monoclinic ZrO2 (P2_1/c), niobium substituting for zirconium paired with germanium substituting for zirconium (Nb_Zr–Ge_Zr), charge -1, atom: Nb with 7 O at 1.92 to 2.30 Å, part of the defect
functional: r2SCAN ΔSCF
remark: such values missed their lab check, which had only other elements
initial-state part of the Nb 3d shift (relative to Nb on Zr's site at charge +1): -0.54 eV

MgZn7Se8 (F-43m), platinum substituting for zinc (Pt_Zn), alloy with ordered site occupancy, 4b crystallographic site with 4 adjacent selenium atoms, 2.47 Å away on average
functional: HSE06 hybrid DFT
distance from the Pt atom to its nearest neighbour, Se (charge +1): 2.48 Å
displacement of the Pt atom from the lattice site (charge +1): 0.03 Å
distance from the Pt atom to its nearest neighbour, Se (charge 0): 2.50 Å
displacement of the Pt atom from the lattice site (charge 0): 0.17 Å
distance from the Pt atom to its nearest neighbour, Se (charge -1): 2.50 Å
displacement of the Pt atom from the lattice site (charge -1): 0.13 Å